## ZnGaON (Pmc21)
r²SCAN results
lattice thermal conductivity in its best direction at 300 K by the Boltzmann equation in r2SCAN: 43.23 W/(m K)